Computed values

r2SCAN+rVV10 predicts that the reaction [C4H10O3Si]H* + Hf(NMe2)4 → [C4H10O3Si]Hf(NMe2)3* + HNMe2 (Hf(NMe2)4 = tetrakis(dimethylamido)hafnium) at a full inhibitor layer of butyltrihydroxysilane (bound by Si(nBu)(OH)3 + OH* → SiC4H11O3* + H2O; 4.2 per nm²), less one molecule per cell, on amorphous HfO$_{2}$ film surface with an areal OH density of 6.7/nm² (1.19 nm² cell) (remark: not checked against measurements; one patch of a glass that a learned potential made; the reference layer relaxed to a lower form) has a transition-state energy (relative to the separated reactants) of -0.83 eV, an activation barrier (from the adsorbed state) of 0.15 eV, a reaction energy (from the separated reactants to the adsorbed products) of -1.93 eV and a reaction energy (from the separated reactants to the separated products) of -1.25 eV.
transition-state theory on rev-vdW-DF2//r2SCAN+rVV10 predicts that the reaction [C8H17S]* + HfCl4 → Cl* + [C8H17S]HfCl3* at a full inhibitor layer of 1-octanethiol (bound by OctSH → C8H17S* + ½ H2; 6.1 per nm²), less one molecule per cell, on W (110), bare (1.48 nm² cell, gas at 10 Pa) (remark: not checked against measurements; from a constrained structure, not a true saddle; the top may be a constrained point on the way into the layer; with estimated vibrations) has a log10 of the rate constant of the reaction from the adsorbed state in s⁻¹ (250 °C) of -2.8.
transition-state theory on optB88-vdW//r2SCAN+rVV10 gives the reaction AlEt3 → C6H14Al* + H* (by C-H scission; AlEt3 = triethylaluminium) at a full inhibitor layer of aniline (bound by aniline → C6H6N* + ½ H2; 5.4 per nm²) on Cu (111), bare (1.48 nm² cell, gas at 10 Pa) (remark: not checked against measurements; from a constrained structure, not a true saddle; the final products' energy is unknown; with estimated vibrations) a log10 of the net rate per site in s⁻¹, ignoring competing reactions (150 °C) of -43.6, a log10 of the net rate per site in s⁻¹, ignoring competing reactions (250 °C) of -35.5 and a log10 of the net rate per site in s⁻¹, ignoring competing reactions (350 °C) of -29.9.
HSE06-D3(BJ)//r2SCAN+rVV10 predicts that the reaction C6H6N* + H2 → aniline + H* at a full inhibitor layer of aniline (bound by aniline + OH* → C6H6N* + H2O; 2.7 per nm²) on amorphous MoO3 with 4.1 OH per nm² (a model of molybdenum's native oxide) (1.46 nm² cell) (remark: r2SCAN+rVV10 missed its lab check on layers' densities and losses; one patch of a glass that a learned potential made) has a reaction energy (from the separated reactants to the adsorbed products) of 0.38 eV.
transition-state theory on r2SCAN+rVV10 gives H2 adsorbed on a full inhibitor layer of C6H6 (bound by C6H6 → C6H5* + ½ H2; 2.6 per nm²) on Mo (110), bare (1.54 nm² cell, gas at 10 Pa) (remark: this method missed its lab check on layers' densities and losses) a log10 of the equilibrium fractional coverage by the intact molecule, ignoring reactions (250 °C) of -8.0.
transition-state theory on optB88-vdW//r2SCAN+rVV10 predicts that the reaction RuCpEt(CO)2 → Ru(C5H5)Et(CO)* + CO (RuCpEt(CO)2 = dicarbonyl(cyclopentadienyl)(ethyl)ruthenium) at a full inhibitor layer of acetic acid (bound by AcOH + OH* → C2H3O2* + H2O; 3.4 per nm²) on amorphous SiO2 with 4.1 OH per nm² (1.45 nm² cell, gas at 10 Pa) (remark: not checked against measurements; one patch of a glass that a learned potential made; the separated products may be too high; the slab has a lower form; with estimated vibrations) has a Arrhenius activation energy of desorption of the gaseous product (250 °C) of 0.32 eV and a log10 of the rate constant of desorption of the gaseous product in s⁻¹ (250 °C) of 11.2.
r2SCAN+rVV10 gives the reaction C6H18NSi2* → CH3* + C5H15NSi2* at a full inhibitor layer of hexamethyldisilazane (bound by SiMe3(NHSiMe3) → Si2C6H18N* + ½ H2; 1.7 per nm²) on clean TiN(100) (1.78 nm² cell) (remark: an unconfirmed saddle; the saddle may be that of another motion) a Si-C distance at the transition state (a bond that the reaction breaks) of 2.01 Å and a lower bound on the transition state's imaginary frequency of 165 cm-1.
transition-state theory on r2SCAN+rVV10 predicts that the reaction O-[C3H9Si]* + MoO2(acac)2 → O-MoO(acac)2(O[C3H9Si])* (MoO2(acac)2 = bis(acetylacetonato)dioxomolybdenum) at a full inhibitor layer of (dimethylamino)trimethylsilane (bound by SiMe3(NMe2) + H* → SiC3H9* + C2H7N; 2.7 per nm²), less one molecule per cell, on amorphous Al$_{2}$O$_{3}$ film surface with an areal OH density of 7.2/nm² (1.11 nm² cell, gas at 10 Pa) (remark: not checked against measurements; an unconfirmed saddle; crowded by its periodic images; one patch of a glass that a learned potential made; the slab has a lower form; with estimated vibrations) has a log10 of the net rate per site in s⁻¹, ignoring competing reactions (150 °C) of -17.6, a log10 of the net rate per site in s⁻¹, ignoring competing reactions (250 °C) of -13.8 and a log10 of the net rate per site in s⁻¹, ignoring competing reactions (350 °C) of -12.1.
transition-state theory on r2SCAN+rVV10 gives the reaction Mo(CO)2(NO)* + H2 → MoH(CO)2(NO)* + H* (with that H on an atom that held the fragment) on amorphous TiO2 with 4.1 OH per nm², carrying the product of O-H* + Mo(MeCp)(CO)2(NO) → O-Mo(CO)2(NO)* + MeCpH (1.46 nm² cell, gas at 10 Pa) (remark: not checked against measurements; one patch of a glass that a learned potential made; with estimated vibrations) a Arrhenius activation energy of the reaction from the adsorbed state (250 °C) of 0.83 eV, a log10 of the prefactor of the reaction from the adsorbed state in s⁻¹ (250 °C) of 14.1, a log10 of the rate constant of the reaction from the adsorbed state in s⁻¹ (250 °C) of 6.2, a log10 of the reverse rate constant in s⁻¹ (250 °C) of 5.3 and a log10 of the forward rate per site in s⁻¹, ignoring the reverse reaction (250 °C) of -3.1.
transition-state theory on rev-vdW-DF2//r2SCAN+rVV10 predicts that the reaction Ru(dmpd)* + H2 → RuH* + Hdmpd on amorphous WO3 with 4.1 OH per nm² (a model of tungsten's native oxide), carrying the product of O-H* + Ru(dmpd)2 → O-Ru(dmpd)* + Hdmpd (1.46 nm² cell, gas at 10 Pa) (remark: not checked against measurements; a structure isn't fully relaxed; one patch of a glass that a learned potential made; the precursor's own reaction is doubtful) has a Arrhenius activation energy of desorption of the gaseous product (250 °C) of 3.59 eV and a log10 of the rate constant of desorption of the gaseous product in s⁻¹ (250 °C) of -14.6.
optB88-vdW//r2SCAN+rVV10 predicts that the reaction Ru(EtCp)2 → C14H17Ru* + H* (by C-H scission; Ru(EtCp)2 = bis(ethylcyclopentadienyl)ruthenium) on disordered RuO2 layer on Ru(0001), with 3.8 OH per nm² (a model of ruthenium's native oxide) (1.57 nm² cell) (remark: not checked against measurements; its electronic state is in doubt; one patch of a glass that a learned potential made) has a reaction energy (from the separated reactants to the adsorbed products) of -1.94 eV.
transition-state theory on r2SCAN+rVV10 gives the reaction [C4H9S]* + TaCl5 → Cl* + [C4H9S]TaCl4 at a full inhibitor layer of butanethiol (bound by BuSH → C4H9S* + ½ H2; 5.7 per nm²) on bare Ru(0001) (1.57 nm² cell, gas at 10 Pa) (remark: not checked against measurements; from a constrained structure, not a true saddle; the top may be a constrained point on the way into the layer; with estimated vibrations) a Arrhenius activation energy of the reaction from the adsorbed state (400 °C) of 2.10 eV, a log10 of the prefactor of the reaction from the adsorbed state in s⁻¹ (400 °C) of 11.9, a log10 of the rate constant of the reaction from the adsorbed state in s⁻¹ (400 °C) of -3.8 and a log10 of the reaction probability per collision (400 °C) of -16.6.
r2SCAN+rVV10 gives Mo(CO)6 adsorbed on a full inhibitor layer of octylphosphonic acid (bound by OctPO3H2 + NH2* → PC8H18O3* + NH3; 4.3 per nm²) on a-Si$_{3}$N$_{4}$ slab terminated by NH$_{2}$ (4.3 nm⁻²) and NH (4.3 nm⁻²) (1.16 nm² cell) (remark: not checked against measurements; one patch of a glass that a learned potential made; the slab has a lower form) a molecular adsorption energy (negative if bound) of -0.49 eV.
rev-vdW-DF2//r2SCAN+rVV10 gives the reaction Ge-H* + Ru(dmbd)(CO)3 → Ge-Ru(CO)3(dmbd·H)* (Ru(dmbd)(CO)3 = tricarbonyl(2,3-dimethylbutadiene)ruthenium) on Si$_{0.5}$Ge$_{0.5}$(100)-(2×1):H (1 H per dimer atom) (1.22 nm² cell) (remark: r2SCAN+rVV10 missed its lab check on barriers; one random arrangement of the alloy; the saddle may be that of another motion) an activation barrier (from the adsorbed state) of 1.34 eV and a transition-state energy (relative to the separated reactants) of 0.83 eV.
optB88-vdW//r2SCAN+rVV10 predicts that the reaction C2H5O* → C2H4O + H* at a full inhibitor layer of ethanol (bound by EtOH → C2H5O* + H*; 5.1 per nm²) on bare TiSi$_{2}$(001) in the C54 phase (1.57 nm² cell) (remark: r2SCAN+rVV10 missed its lab check on layers' densities and losses; the slab has a lower form) has a reaction energy (to the adsorbed products) of 1.55 eV, a reaction energy (to the separated products) of 2.41 eV and a desorption energy of the gaseous product of 0.85 eV.
transition-state theory on optB88-vdW//r2SCAN+rVV10 predicts that the reaction Mo(cht)(CO)2* + H2 → Mo(cht)(CO)(H2)* + CO on amorphous Ta$_{2}$O$_{5}$ at an OH density of 4.7 per nm² with adsorbed Mo(cht)(CO)$_{2}$*, formed by loss of CO from Mo(cht)(CO)$_{3}$ (1.27 nm² cell, gas at 10 Pa) (remark: not checked against measurements; one patch of a glass that a learned potential made; the ligand could probably leave far faster unaided; the slab has a lower form; with estimated vibrations) has a log10 of the net rate per site in s⁻¹, ignoring competing reactions (150 °C) of -14.0, a log10 of the net rate per site in s⁻¹, ignoring competing reactions (250 °C) of -10.1, a log10 of the net rate per site in s⁻¹, ignoring competing reactions (350 °C) of -7.5 and a log10 of the net rate per site in s⁻¹, ignoring competing reactions (450 °C) of -5.5.